r²SCAN predicts that the H$_{\mathrm{P}}$ defect in InP (neutral, H relaxed off-center, resembling a vacancy-interstitial pair) has an off-centre shift of hydrogen relative to the lattice site of 1.36 angstrom. r²SCAN gives the H$_{\mathrm{Si}}$ defect in Si (charge state +1, H relaxed off-center, resembling an interstitial–vacancy pair) an off-centre shift of hydrogen relative to the lattice site of 1.05 angstrom.